Formula, System, Functional, Remark, Result
otherwise clean AlN(10-10) surface, "reaction H* + H* → H2(g) (recombinative desorption) at two top atoms that face each other across a trough (Al-H and N-H), 1.23 nm² cell", r2SCAN+rVV10, -, q_Bader of the reacting Al atom at the TS 2.46 e; q_Bader of the reacting N atom at the TS -2.34 e
amorphous Al2O3 surface with an F coverage of 7.2 nm⁻², "ligand transfer F* + HI → I* + HF, which hands I to a top Al atom (originally bonded to 2 O and 2 F), 1.11 nm² cell", r2SCAN+rVV10, "one patch of a glass that a learned potential made; the surface is metastable, as it has a lower form", net Bader charge on the reacting Al atom at the saddle point 2.58 e; net Bader charge on the reacting F atom at the saddle point -0.80 e; net Bader charge on the reacting H atom at the saddle point 0.36 e; net Bader charge on the reacting I atom at the saddle point -0.38 e